First-principles data

According to B3LYP-D4/C-PCM, the second transition state in the aqueous cleavage of the Sn-O bond of Sn(OH)3-OZn(OH)(H2O)2 (a cluster model of an oxide of In, Ga, Zn or Sn, such as IGZO or ITO) by oxalic acid (3 further explicit waters, etchant at 1 mol/L, a path on which the metal first binds the new group; at this point: Sn-O forms) has a d(Sn–O) for the bond to the leaving group of 2.030 angstrom, an imaginary-mode frequency νi (magnitude) of 71 cm⁻¹, an interatomic distance r(Sn-O) for the developing bond of 2.873 angstrom and an angle between the forming bond and the leaving-group bond of 73 degrees.

At the B3LYP-D4/C-PCM level, the first intermediate in the aqueous cleavage of the Sn-O bond of SnF3-OSi(OH)3 (a cluster model of a silicate of Sn) by HF2⁻ (3 further explicit waters, etchant at 1 mol/L, a path on which the metal first binds the new group; at this point: with the bond whole and a new group other than water on the metal) shows a d(Sn–O) for the bond to the leaving group of 2.035 angstrom.